Calculated properties

## Cd6SSe2Te3 in C222, #21, nitrogen on the selenium site, substitution level 1/4
PBEsol results
calculated gap between filled and empty levels: 0.000 eV

## Ga4PAsSb2 in Pmm2, #25, neutral antisite gallium on the phosphorus sublattice, periodic cell with 32 atoms
HSE06 results
calculated gap between filled and empty levels: 0.000 eV
largest spin moment on one atom: 0.000 μB